Simulation summary

At the HISS level, N on O's site with added F near the interface of amorphous Al2O3 on amorphous InGaZnO4 (2.5 Å into the amorphous InGaZnO4 from interface 1) (remark: one site in one model; a nearby site is lower; a lower state of another sort isn't counted; includes a wider rearrangement of the stack; not checked against measurements) shows an energy required to remove the F atom to a free neutral atom at fixed defect charge +2 of 3.32 eV.
At the HSE level, near-interfacial V_O defect with one F atom added, a-SiO2 on a-InGaZnO4 (distance from interface 1 into the amorphous SiO2: 0.3 Å) (remark: one site in one model; not checked against measurements) shows an energy required to remove the F atom to a free neutral atom at fixed defect charge +1 of 6.52 eV.